DFT results

| compound | space group | theory | enthalpy of formation [eV per atom] |
|---|---|---|---|
| Li8Al4Te | R-3m, rhombohedral | PBE | -0.33 |